First-principles data

[HSE06 hybrid DFT] Cr-Ni compound Cr4Ni in Fmmm, #69, (001) facet, 9.9 Å slab (remark: doubtful: it includes the strain energy of another functional's geometry): surface energy per unit area = 3.76 J/m^2
[r2SCAN meta-GGA] Sc3FeC4 (scandium iron carbide) in Immm, #71, (010) facet, 6.5 Å slab: surface energy per unit area = 2.43 J/m^2
[HSE06 hybrid DFT] MgBe2P2 (magnesium beryllium phosphide) in P-3m1, #164, (11-20) facet, 5.4 Å slab: surface energy per unit area = 1.02 J/m^2
[PET-MAD-S 1.6 (machine-learned potential)] AuBiAs (gold bismuth arsenide) in P213, #198, (001) facet, 9.8 Å slab: surface energy per unit area = 0.44 J/m^2
[r2SCAN+D3(BJ)] NaLiZnO2 (sodium lithium zinc oxide) in C2/m, #12, (100) facet, 10.5 Å slab: surface energy per unit area = 0.77 J/m^2
[r2SCAN meta-GGA] Rb4Au2O in C2/m, (010) surface, 4.3 Å film: surface energy per unit area = 0.18 J/m^2
[DFT (PBEsol)] CeN in Fm-3m, (110) surface, 7.1 Å film: surface energy per unit area = 1.78 J/m^2
[r2SCAN+SOC] YAgS2 (yttrium silver sulfide) in P-421m, #113, (001) facet, 12.2 Å slab: surface energy per unit area = 0.63 J/m^2
[HSE06 hybrid DFT] VGaO2 (vanadium gallium oxide) in R-3m, #166, (11-20) facet, 6.9 Å slab (remark: doubtful: it includes the strain energy of another functional's geometry): surface energy per unit area = 0.89 J/m^2
[r2SCAN meta-GGA] In-Sn compound In5Sn in R32, #155, (10-10) facet, 6.6 Å slab (remark: doubtful: it includes the strain energy of another functional's geometry): surface energy per unit area = 0.30 J/m^2
[WC] NaMg2AlS4 in I-42m, (100) surface, 9.0 Å film (remark: doubtful: it includes the strain energy of another functional's geometry): surface energy per unit area = 0.80 J/m^2
[HSE06 hybrid DFT] Hf2NiSi2 in C2/m, (010) surface, 3.8 Å film (remark: doubtful: it includes the strain energy of another functional's geometry): surface energy per unit area = 2.45 J/m^2